Calculated properties

orthorhombic Ta2MoIr3 (No. 26) by vdW-DF2 (remark: doubtful: it includes the strain energy of another functional's geometry) => formation energy referenced to the Pmma phases of MoIr and TaIr -27.72 meV per atom
monoclinic Ta5MoIr6 (No. 6) by MS1 (remark: doubtful: it includes the strain energy of another functional's geometry) => formation energy referenced to the Pmma phases of MoIr and TaIr -8.501 meV per atom